BaLaFeTaO6 (space group I-4), -2.4% uniaxial strain along [100] | PET-OMat-S (machine-learned potential) | volume: 14 Å3/atom